Formula & Symmetry & Method & Mean electronic relative permittivity & Long-wavelength refractive index (mean over directions) \\
\hline
Ca2Ga4Se5S3 & P1 & GGA-PBEsol & 6.913 & 2.629 \\